Simulation summary

[Boltzmann equation in the hybrid HSE06] Mg2FeNb2O8 (space group C2/c) (remark: without scattering by spins): HSE06 Boltzmann-transport lattice thermal conductivity anisotropy (highest/lowest direction) at 300 K = 1.57, HSE06-BTE phonon thermal conductivity at 300 K, minimised over all directions = 3.34 W/mK, orientation-averaged phonon thermal conductivity at 300 K calculated with the HSE06 hybrid functional = 4.18 W/mK